Simulation summary

aqueous species Ru(NH3)5(OH)⁺, octahedral, S = 0 by ωB97M-V/SMD//B3LYP-D4 with no outer waters -> Wiberg bond order from Ru to ammonia 0.35, Wiberg bond order from Ru to hydroxide 0.36
4H-SiC (P63mc) with In on 6.25% of the C sites (3.0×10²¹ cm⁻³), periodic array of neutral dopants, site beside 4 Si (hexagonal), at the undoped r2SCAN lattice, site symmetry 3m, no spin-orbit coupling by HSE06 on r2SCAN geometries (remark: not checked against measurements; another form is close in energy, and other methods may prefer it) -> theoretical mean energy of the third-lowest minority-spin impurity band in the gap (above the valence band edge) 2.98 eV, theoretical bottom of the third-lowest minority-spin impurity band in the gap (above the valence band edge) 2.53 eV, theoretical top of the third-lowest minority-spin impurity band in the gap (above the valence band edge) 3.66 eV, filling of the third-lowest minority-spin impurity band in the gap 22 %, share on In of the third-lowest minority-spin impurity band in the gap 30 %, share on In's neighbors of the third-lowest minority-spin impurity band in the gap 27 %
amorphous Al2O3 on amorphous SiO2, O atom (bonded to 1 Si at 1.59 Å and 1 Al at 1.78 Å with an angle of 132°; 2.7 Å from the defect's centre; 1.3 Å into the amorphous SiO2 from the interface) at an O vacancy (charge 0; 1.2 Å into the amorphous Al2O3 from the interface) in a stack by r2SCAN ΔSCF on HSE06 geometries (remark: atoms' shifts narrowly missed their lab check; one small model of the interface) -> core-level O 1s binding-energy shift (relative to the same atom without the defect) -0.35 eV
gas-phase dissociative ionization e⁻ + NbO(OMe)2 → NbO(OMe) + OCH3⁺ (rearranged) + 2 e⁻ by r2SCAN-D4//ωB97X-D3(BJ) (remark: not checked against measurements) -> thermochemical threshold energy at 0 K 12.16 eV
diamond(100)-(2×1), with one H on each dimer atom by HSE06 ΔSCF on r2SCAN+rVV10 geometries -> core-level C 1s binding energy (interior line, about 3 Å deep, from the vacuum level, calibrated to one measured line) 288.33 eV
non-crystalline In–Ga–Zn oxide with [In]:[Ga]:[Zn] = 2:1:1, O atom (bonded to 3 In and 1 Ga; 2.73 Å from the defect) at interstitial H (charge +1; as a hydroxyl; nearest metals Ga at 2.3 Å, In at 2.4 Å, Ga at 2.5 Å, Ga at 2.8 Å and In at 3.0 Å) by r²SCAN (remark: not checked against measurements; a learned potential made the glass; without the cell's charged background, about 0.2 eV higher per unit of positive charge; with the core hole its sign may differ) -> initial-state O 1s binding-energy shift (relative to its element's mean in the defect-free film) 0.50 eV, initial-state O 1s binding-energy shift (relative to the same atom without the defect) 0.27 eV
otherwise H-covered Ge(001)-2×1, with its top layer of Si, band of the bend of H bonded to two Si (mixed with the bend of SiH bonded to two Ge; the higher in wavenumber of 2 such; one mode per cell) at the reacting site after the step Cl* + H* → HCl(g) (with both atoms from the first of two neighbouring top atoms that aren't dimerised (SiH-Cl and SiH-H); each site atom also has an outer H), 2.6 nm² cell by r2SCAN+rVV10 (remark: the product may have lower forms) -> share of the named motion in the band 50 %
AlBr2Cl adsorbed on Al-terminated Al3Ti(110) by rev-vdW-DF2 -> shortest bond from adsorbate Al to surface Ti 2.72 Å, shortest bond from adsorbate Al to surface Al 2.92 Å, shortest bond from adsorbate Br to surface Al 2.54 Å, shortest bond from adsorbate Cl to surface Al 2.36 Å, longest Al-Br bond length within the adsorbate 2.55 Å, Al-Cl bond length within the adsorbate 2.38 Å
gas-phase dissociative electron attachment e⁻ + Hnacnac → CH3NHC(CH2)CHC(CH3)NCH3⁻ + H, parent molecule: N,N'-dimethyl-2,4-pentanediimine (enamine) by r2SCAN-D4//ωB97X-D3(BJ) (remark: not checked against measurements) -> thermochemical threshold energy at 0 K 2.35 eV
a-Si3N4 slab terminated by NH2 (4.3 nm⁻²) and NH (4.3 nm⁻²), reaction N-H* + Ru(PhEt)(Et-chd) → N-Ru(Et-chd)(PhEt·H)* (Ru(PhEt)(Et-chd) = (1-ethyl-1,4-cyclohexadiene)(ethylbenzene)ruthenium) at a full inhibitor layer of acetic acid (bound by AcOH + NH2* → C2H3O2* + NH3; 4.3 per nm²), supercell area of 1.16 nm² by optB88-vdW//r2SCAN+rVV10 (remark: not checked against measurements; crowded by its periodic images; its edge-sharing tetrahedra may be unusually reactive; one patch of a glass that a learned potential made; the slab has a lower form) -> activation barrier (from the adsorbed state) 3.31 eV
gas-phase reaction Cd(NEt2)2 → CdH(NEt2) + EtN=CHMe by PBE0-D3(BJ) (remark: not checked against measurements) -> reaction enthalpy at 298 K 62.2 kJ/mol, reaction entropy at 298 K and 1 bar 176 J/(mol K)
the reaction CH3NH* → CH2NH* + H* on Al-terminated θ-CuAl2(001) by optB88-vdW//rev-vdW-DF2 (remark: the same calculation in rev-vdW-DF2 missed its lab check; the barrier may be too low, as DFT didn't follow the whole path) -> activation barrier from the adsorbed reactant 1.36 eV